Compound & Symmetry & Theory & Remark & ΔH$_f$ [eV atom⁻¹] \\
\hline
ruthenium cobalt silicide (RuCoSi$_4$) & P4/mmm & PBEsol & doubtful: it includes the strain energy of another functional's geometry & -0.45 \\
cubic perovskite NbBaO$_3$ & - & LDA & - & -3.19 \\